Calculated properties

| Formula | Symmetry | Case | Theory | Remark | Calculated gap between filled and empty levels [eV] | Net spin moment of the cell [μB] | Largest spin moment on one atom [μB] |
|---|---|---|---|---|---|---|---|
| Zr<sub>3</sub>S<sub>2</sub>Se<sub>4</sub> | P3m1 | Sb substitutional on Se (Sb<sub>Se</sub>) (site 4 of 4), sublattice concentration 1/16 | HSE06+D3(BJ) | doubtful: the run may have ended in a false, metastable or unconverged electronic or spin state | 0.000 | 0.000 | 0.000 |